First-principles data

formula, system, functional, remark, result
"Mg-doped m-HfO2 (P21/c), 3.12 cat% Mg, with 1.56% compensating O vacancies", "on a (001) polar-phase template at -1% epitaxial strain, in its own energetically favored orientation, one Hf31MgO63 quasirandom configuration", LDA, not checked against measurements, "mean static dielectric constant at fixed strain 16.7; static κ normal to the film at fixed strain, long axis out-of-plane, 2-fold axis in-plane 14.2; mean electronic dielectric constant 4.94; lowest principal static κ at fixed strain 13.9; intermediate principal component of the static permittivity tensor (clamped) 17.6; ε_max^S (static, largest principal value) 18.5"
tetragonal HfO2 (P42/nmc) with Zr on 50% of cation sites in a layer-by-layer filling of adjacent cation planes normal to the polar phase's b axis, Hf16Zr16O64 cell at its equilibrium lattice parameters, r2SCAN, the same calculation in r2SCAN+rVV10 missed its lab check; functionals disagree widely, "mean static dielectric constant at fixed strain 77.6; lowest principal static κ at fixed strain 17.4; intermediate principal component of the static permittivity tensor (clamped) 104.5; ε_max^S (static, largest principal value) 110.7"
rutile TiO2 supercell (16 formula units) containing 1 oxygen vacancy and 2 Al substituting for Ti, "lowest arrangement found, (100) film at -2% biaxial strain, space group Cm, the ideal rutile cell's axes, single domain at 0 K and fixed strain", PBEsol, "the same calculation in r2SCAN+rVV10 missed its lab check; the rutile cell can't hold a distortion that may lower it; the cell is polar, so this may be a frozen ferroelectric's response; undoped rutile TiO2 comes out much too soft", mean static dielectric constant ε0 181; out-of-plane static κ 114; static dielectric constant ε0 in the a direction 115; static εr along b 86.6; static relative permittivity along the c axis 341
"Sb-doped m-ZrO2 (P21/c), 6.25 cat% Sb, with 1.56% compensating O vacancies", "no applied stress, one SQS realization with cell contents Zr30Sb2O63", HSE06, -, "mean static dielectric constant at fixed strain 20.1; lowest principal static κ at fixed strain 17.6; intermediate principal component of the static permittivity tensor (clamped) 20.8; ε_max^S (static, largest principal value) 21.9"